* trigonal YScCu2O4 (space group P-3m1), biaxially strained by -1.2% in the (0001) plane: PBEsol+U calculated smallest direct gap 2.772 eV